DFT results

Within optB88-vdW//rev-vdW-DF2, the reaction Ni(Me-amd)* + H* → Ni* + HMe-amd* on Ni/Si-terminated NiSi(111) (HMe-amd: N,N'-dimethylacetamidine, Me-amd: N,N'-dimethylacetamidinate) (remark: this method puts whole depositions too far uphill) is found to have a reaction energy with each species adsorbed separately of 0.31 eV.
An In atom (neighbours O at 2.13, 2.13, 2.17, 2.17 and 2.21 Å; nearest metal Ga at 3.00 Å; 2.38 Å from the defect) at an O vacancy (charge +1; the missing O was bonded to 2 In and 2 Zn; nearest metals Zn at 1.9 Å, Zn at 2.0 Å, In at 2.4 Å, In at 2.5 Å and Ga at 3.3 Å) in amorphous indium gallium zinc oxide with an atomic ratio of In:Ga:Zn = 2:1:1 was studied in LAK on r²SCAN geometries (remark: not checked against measurements; a learned potential made the glass; it may ionize in a larger cell; the isotropic part lacks core polarization; this form is never the stable one in HSE06), where its isotropic ¹¹⁵In HFCC equals 385 MHz, its smallest-magnitude eigenvalue of the In-115 hyperfine matrix equals 369 MHz, its principal ¹¹⁵In hyperfine coupling constant of intermediate magnitude equals 372 MHz and its principal ¹¹⁵In hyperfine coupling constant of greatest magnitude equals 414 MHz.
Within r²SCAN + transition-state theory with a kT/h prefactor, O vacancy in the vicinity of the a-InGa3Zn2O8/a-Al2O3 interface (5.2 Å into the amorphous Al2O3 from interface 1, total charge +2, reaction: H in the O vacancy + H on a nearby anion → the vacancy + H2) (remark: one path at one site in one model; the H2 is bound to the site; the reactants have a lower arrangement; not checked against measurements) is found to have a lg(k_f/s⁻¹), ZPE-corrected, at 125 °C of 1.1 and a lg(k_f/s⁻¹), ZPE-corrected, at 400 °C of 6.1.
rock salt AlN with Yb on 16.7% of the cation sites (stress-free, one quasi-random Al40Yb8N48 cell) was studied in r²SCAN+rVV10 (remark: this method missed its lab check), where its relative energy (wurtzite phase = 0) equals 327.0 meV per formula unit.
Within RPBE//rev-vdW-DF2, Ru(0001) with adsorbed CH3C(O)NCH (remark: the same calculation in rev-vdW-DF2 missed its lab check) is found to have a formation energy w.r.t. CH4(g) + NH3(g) + H2O(g) + H2(g) of 4.32 eV.
Ga_{Si}–B_{Si} in α-quartz SiO2 in P3_221 (charge -1, spin 1/2, about C1 symmetry, nucleus: Si with 4 O at 1.60 to 1.63 Å, 3.17 Å from the atom with the most spin) was studied in DD-PBE0 on HSE06 geometries (remark: the isotropic part lacks core polarization), where its isotropic ²⁹Si hyperfine parameter A_iso equals 2.27 MHz and its b(²⁹Si) (A∥ = a + 2b) equals -0.44 MHz.
Within ωB97M-V/C-PCM//B3LYP-D4, Si-C bond breaking by OH⁻(aq) in SiCN modeled as a Si(NH2)3-CH2SiH3 cluster (3 further explicit waters, etchant at 1 mol/L, associative path) (remark: this method missed its lab check; the change with temperature is unreliable) is found to have a log10 of the per-bond transition state theory rate in s⁻¹ at 80 °C in 1 M etchant of -4.6.
Within HSE06, antimony atom replacing molybdenum in a free-standing 2H-MoTe2 monolayer is found to have a stable charge state, max. of 1 e and a most negative thermodynamically stable charge of -1 e.